First-principles data

Compound & Symmetry & System & Method & Remark & Computed bandgap [eV] \\
\hline
Mg$_{2}$Sn$_{3}$O$_{5}$ & R3m & lattice fixed to that of Mg$_{2}$Zn$_{3}$O$_{5}$ & GGA-PBE & - & 0.0 \\
RbK2Mn2F7 & I4/mmm & +1.5% biaxial strain in the (001) plane, other dimensions held & vdW-DF & not the ground state & 2.0 \\